Calculated properties

Formula & System & Functional & Remark & Result \\
\hline
TiCl4 adsorbed on bare GaP(110) & coverage 0.80 per nm², intact & rev-vdW-DF2//r2SCAN+rVV10 & the same calculation in r2SCAN+rVV10 missed its lab check & adsorption energy (negative if bound) -0.91 eV \\
(2×2)-O_hcp/Ru(0001) at θ_O = 0.25 & C atom (bonded to O and 3 C) of intact adsorbed tBuOH, θ = 0.99 nm⁻² & r2SCAN ΔSCF on r2SCAN+rVV10 geometries & not checked against measurements; the hole is probably overscreened in this small cell & core-level C 1s binding-energy shift (relative to C bonded to O and 3 C in gaseous tBuOH, after adding the adsorbate-free surface's work function) -0.37 eV; final-state (screening) part of the C 1s shift (relative to C bonded to O and 3 C in gaseous tBuOH, after adding the adsorbate-free surface's work function) -1.86 eV \\